Simulation summary

Within r2SCAN, Bi2Mg6PN (110) (Fm-3m) (2 Mg termination above Mg2Bi2PN) is found to have a surface energy of 1.00 J/m2.